{"compound": "Ba2Mg3Pd2", "space_group": "#12", "method": "r2SCAN", "formation energy [eV/atom]": -0.43}
{"compound": "ordered Mg2In0.5Ga0.5", "space_group": "#123", "method": "r2SCAN", "interband ε2 (0.5 eV)": 66, "interband ε2 (0.75 eV)": 32, "interband ε2 (1 eV)": 13, "interband ε2 (1.25 eV)": 6.9, "interband ε2 (1.5 eV)": 3.7, "interband ε2 (2 eV)": 4.0}
{"compound": "GaPTeS3", "space_group": "#1", "method": "HSE06", "computed band gap [eV]": 2.18}
{"compound": "Mg2Cu9In", "space_group": "#166", "method": "r2SCAN", "shear modulus [GPa]": 31.1, "Young's modulus [GPa]": 85.5, "Poisson ratio": 0.38, "density [g/cm³]": 7.34, "hydrostatic bulk modulus [GPa]": 114, "universal anisotropy index": 0.67}
{"compound": "Fe3Ni2", "space_group": "#71", "method": "r2SCAN", "field gradient Vzz (Ni) [×10²¹ V/m²]": -2.96, "field gradient's asymmetry (Ni)": 0.58, "quadrupole coupling size (Ni) [MHz]": 11.6, "highest NQR line (Ni) [MHz]": 6.10}
{"compound": "Ca3Y4Se8", "space_group": "#12", "method": "r²SCAN+rVV10", "plasma frequency [eV]": 3.40, "rms Fermi velocity [×10⁵ m/s]": 7.03, "resistivity times mean free path [×10⁻¹⁶ Ω m²]": 30.0, "lowest plasma frequency [eV]": 3.15, "highest plasma frequency [eV]": 3.58, "resistivity times mean free path along best axis [×10⁻¹⁶ Ω m²]": 27.9}
{"compound": "SrIr4B4", "space_group": "#86", "method": "r2SCAN", "plasma frequency [eV]": 2.88, "rms Fermi velocity [×10⁵ m/s]": 2.76, "resistivity times mean free path [×10⁻¹⁶ Ω m²]": 19.4, "lowest plasma frequency [eV]": 1.67, "highest plasma frequency [eV]": 4.39, "resistivity times mean free path along best axis [×10⁻¹⁶ Ω m²]": 9.77}
{"compound": "La2Au4Zn3In", "space_group": "#115", "method": "r2SCAN", "formation energy [eV/atom]": -0.63}
{"compound": "YNi2Si", "space_group": "P63/mmc", "method": "r2SCAN", "volume [Å³/atom]": 15.8}
{"compound": "LaAg3Ti4O12", "space_group": "#204", "method": "HSE06", "sizes of the largest moments within atomic spheres (Ag) [μB]": 0.34}
{"compound": "Fr2ReF7", "space_group": "#15", "method": "r2SCAN", "formation energy [eV/atom]": -2.72}
{"compound": "C9H12N2O5", "space_group": "P21", "method": "r²SCAN+rVV10 shifted to the HSE06 gap", "onset of direct absorption at 1 per μm [eV]": 5.39, "computed onset above band gap [eV]": 0.05, "onset of direct absorption at 10 per μm [eV]": 6.28, "direct absorption at 589 nm [per μm]": 0.00, "efficiency of an ideal solar cell 0.5 μm thick by direct absorption [%]": 0.0}